When an O atom (bonded to 1 Ga and 2 Zn; 2.79 Å from the defect) at an O vacancy holding two H (charge +2; as one H on metal and a hydroxyl; the missing O was bonded to 1 Ga and 3 Zn; nearest metals Ga at 1.7 Å, Zn at 2.1 Å, Zn at 2.1 Å, Zn at 2.3 Å and Zn at 3.4 Å) in a-Ga-Zn-O (cation ratio Ga:Zn = 1:5) is calculated with r²SCAN (remark: not checked against measurements; a learned potential made the glass; without the cell's charged background, about 0.2 eV higher per unit of positive charge; with the core hole its sign may differ), the O 1s binding energy shift in the initial-state approximation, relative to the O mean in the pristine film is -0.06 eV and the O 1s binding energy shift in the initial-state approximation, relative to the same atom without the defect is 0.14 eV.
When an O atom (bonded to 2 In and 2 Zn; 3.64 Å from the defect) at interstitial H (charge -1; as a hydroxyl; nearest metals Zn at 2.3 Å, Zn at 2.4 Å, In at 2.8 Å, Zn at 3.0 Å and In at 3.0 Å) in a-In-Zn-O (cation ratio In:Zn = 1:2) is calculated with r²SCAN (remark: not checked against measurements; a learned potential made the glass; it may ionize in a larger cell; metals trap two of the electrons, and in HSE06 such forms are almost never as stable as charge +1; without the cell's charged background, about 0.2 eV higher per unit of positive charge; with the core hole its sign may differ), the O 1s binding energy shift in the initial-state approximation, relative to the O mean in the pristine film is 0.05 eV and the O 1s binding energy shift in the initial-state approximation, relative to the same atom without the defect is -0.38 eV.